Simulation summary

crystal & case & functional & remark & result \\
\hline
R-3m NaHoS2(10-14) on P-4m2 AlInP2(001) [zincblende (100)] & - & r2SCAN+rVV10 & - & W_sep 0.93 J/m^2; shortest film–substrate distance 2.71 Å; dipole-induced potential shift at the interface -0.85 eV \\
N in place of Si at the interface of NiSi(212) on Si(001) & 1.69×10¹⁴ per cm² & hybrid DFT (HSE06) & another sort of site lies lower; the contact is strongly strained; the reference site may not be converged; an idealized interface; the same calculation in r2SCAN failed its lab check & E(solute at interface) − E(solute in bulk NiSi) -3.10 eV \\